Crystal	Theory	Remark	Result
(P_S–V_S) pair, both in one S plane, in free-standing trigonal-prismatic (2H) monolayer WS2	hybrid DFT (HSE06)	a lower bound, as the guest's own compounds aren't counted; not checked against measurements	formation energy when neutral (W-rich, with P from black P) 2.38 eV; formation energy when neutral (S-rich, with P from black P) 5.12 eV
Ge-for-Ga substitution in a freestanding monolayer of GaSe	hybrid DFT (HSE06)	not checked against measurements	formation energy when neutral (from diamond-structure Ge and solid Ga) 2.04 eV
substitutional Si on the W site in freestanding 2H-WSe2 monolayer	hybrid DFT (HSE06)	a lower bound, as the guest's own compounds aren't counted; not checked against measurements	formation energy when neutral (W-rich, with Si from diamond-structure Si) 3.76 eV; formation energy when neutral (Se-rich, with Si from diamond-structure Si) 1.82 eV
S on Se's site in free-standing monolayer InSe	hybrid DFT (HSE06)	not checked against measurements	formation energy when neutral (from α-S and solid Se) 0.00 eV
F_S point defect in suspended monolayer 1T-PtS2	rev-vdW-DF2	a lower bound, as the guest's own compounds aren't counted; not checked against measurements	formation energy when neutral (Pt-rich, with F from F2 gas) -1.15 eV; formation energy when neutral (S-rich, with F from F2 gas) -0.66 eV
Ti adatom on free-standing phosphorene	hybrid DFT (HSE06)	the same atoms are lower as another defect; not checked against measurements	formation energy when neutral (from hcp Ti) 1.40 eV
substitutional Au on the Mo site in freestanding 2H-MoTe2 monolayer	rev-vdW-DF2	a lower bound, as the guest's own compounds aren't counted; not checked against measurements	formation energy when neutral (Mo-rich, with Au from fcc Au) 3.34 eV; formation energy when neutral (Te-rich, with Au from fcc Au) 2.80 eV
substitutional Y on the Mo site in freestanding 2H-MoSe2 monolayer	rev-vdW-DF2	not checked against measurements	formation energy when neutral (from hcp Y and bcc Mo) 0.42 eV
substitutional Os on the Mo site in freestanding 2H-MoS2 monolayer	rev-vdW-DF2	a lower bound, as the guest's own compounds aren't counted; not checked against measurements	formation energy when neutral (Mo-rich, with Os from hcp Os) 3.32 eV; formation energy when neutral (S-rich, with Os from hcp Os) 0.65 eV
S_Se point defect in suspended monolayer 1T-PtSe2	r²SCAN+rVV10	a lower bound, as the guest's own compounds aren't counted; not checked against measurements	formation energy when neutral (Pt-rich, with S from α-S) -0.53 eV; formation energy when neutral (Se-rich, with S from α-S) 0.00 eV
substitutional Re on the W site in freestanding 2H-WTe2 monolayer	r²SCAN+rVV10	not checked against measurements	formation energy when neutral (from hcp Re and bcc W) 0.89 eV
P_Se point defect in suspended monolayer 1T-ZrSe2	r²SCAN+rVV10	depends on the cell's size; a lower bound, as the guest's own compounds aren't counted; not checked against measurements	formation energy when neutral (Zr-rich, with P from black P) -0.04 eV; formation energy when neutral (Se-rich, with P from black P) 2.20 eV